At the r2SCAN-D4//ωB97X-D3(BJ) level, the entrance-channel complex of the gas-phase WCl5 + Si(NH2)4 → W(NH2)Cl4 + SiCl(NH2)3 reaction (doublet; second reactant: a molecular model of an amino group; surface modeled: silicon nitride) (remark: not checked against measurements; strong spin-orbit coupling is left out) shows a ΔH(298 K) relative to separated reactants of -120.3 kJ mol⁻¹.

At the PBE0-D3(BJ)//ωB97X-D3(BJ) level, the product-side complex along the gas-phase abstraction path from MoOCl3 + SiH3 to MoOCl2 + SiH3Cl (triplet state) (remark: not checked against measurements) shows a ΔH(298 K) relative to separated reactants of -148.6 kJ mol⁻¹.

According to PBE0-D3(BJ)//ωB97X-D3(BJ), the product-side complex along the gas-phase abstraction path from IrF6 + SiCl3 to IrF5 + SiCl3F (triplet state) (remark: not checked against measurements; strong spin-orbit coupling is left out) has a ΔH(298 K) relative to separated reactants of -387.3 kJ mol⁻¹.

According to ωB97M-V//ωB97X-D3(BJ), the reactant complex of the gas-phase oxygen transfer PtCl2(CO) + N2O → PtOCl2(CO) + N2 (calculated as a singlet) (remark: not checked against measurements; strong spin-orbit coupling is left out) has a ΔH(298 K) relative to separated reactants of -71.3 kJ mol⁻¹.

At the ωB97M-V//ωB97X-D3(BJ) level, the NbClF4···TiCl3F product complex formed by gas-phase ligand exchange between NbF5 and TiCl4 (calculated as a singlet) (remark: not checked against measurements) shows a ΔH(298 K) relative to separated reactants of -43.9 kJ mol⁻¹.

According to PBE0-D3(BJ)//ωB97X-D3(BJ), a gas-phase ligand-exchange intermediate (reactants HfI4 + AlH(CH3)2, products HfHI3 + Al(CH3)2I) (singlet, with both the reactant and the product bonds) (remark: not checked against measurements) has a ΔH(298 K) relative to separated reactants of -105.1 kJ mol⁻¹.

According to PW6B95-D3(BJ)//ωB97X-D3(BJ), the product complex of the gas-phase ligand exchange Cu(acac)2 + SiH2Cl2 → CuH(acac) + SiHCl2OC(CH3)(CHC(CH3)(O)) (doublet; acac: acetylacetonate) (remark: not checked against measurements) has a ΔH(298 K) relative to separated reactants of -4.5 kJ mol⁻¹.

According to r2SCAN-D4//ωB97X-D3(BJ), the reactant complex of the gas-phase oxidative addition Ru(cod)(CO)2 + NH3 → RuH(NH2)(cod)(CO)2 (singlet; cod: 1,5-cyclooctadiene) (remark: not checked against measurements) has a ΔH(298 K) relative to separated reactants of -64.5 kJ mol⁻¹.

According to ωB97M-V//ωB97X-D3(BJ), the pre-reaction complex of the gas-phase oxidative addition CuCl + NH3 → CuH(NH2)Cl (calculated as a singlet) (remark: not checked against measurements) has a ΔH(298 K) relative to separated reactants of -160.1 kJ mol⁻¹.

At the r2SCAN-D4//ωB97X-D3(BJ) level, the product complex of the gas-phase protolysis Pt(MeCp)(CH3)3 + CH3OH → Pt(CH3O)(CH3)3 + MeCpH (singlet; MeCpH: 1-methylcyclopentadiene) (remark: not checked against measurements) shows a ΔH(298 K) relative to separated reactants of 47.2 kJ mol⁻¹.

According to PW6B95-D3(BJ)//ωB97X-D3(BJ), the product complex of the gas-phase reaction Hf(N(CH3)2)3Cp + HOSiH2OSiH2OH → Hf(OSiH2OSiH2OH)(N(CH3)2)2Cp + HN(CH3)2 (singlet; second reactant: a molecular model of a pair of neighbouring silanols; surface modeled: silica) (remark: not checked against measurements) has a ΔH(298 K) relative to separated reactants of -176.8 kJ mol⁻¹.

According to PBE0-D3(BJ)//ωB97X-D3(BJ) (ωB97X-V for some structures), the pre-reaction complex for Ru(C6H6) + Si(OH)4 → RuH(OSi(OH)3)(C6H6) in the gas phase (triplet; second reactant: a molecular model of a silanol, in a model with no Si-H; surface modeled: silica) (remark: not checked against measurements) has a ΔH(298 K) relative to separated reactants of -68.8 kJ mol⁻¹.